First-principles data

ordered Mg0.5Zn0.5Se0.75Te0.25 (P3m1) by PBE => reciprocal of the direction-averaged inverse hole effective mass 0.438 m0